Computed values

* rocksalt EuS: PBE+D3 ω_TO(Γ) 216 1/cm; vs experiment: zone-centre TO phonon = 178.4 cm⁻¹ (cubic, IR measurement)
* α-MoO3 [Pnma]: r²SCANh (remark: the highest polar mode's) ω_TO(Γ) 1083 1/cm
* zircon-type ScPO₄: B3LYP (remark: the highest polar mode's) ω_TO(Γ) 1061 1/cm
* ceria (CeO₂): revPBE ω_TO(Γ) 240 1/cm; vs experiment: zone-centre TO phonon = 275 cm⁻¹ (F1u mode)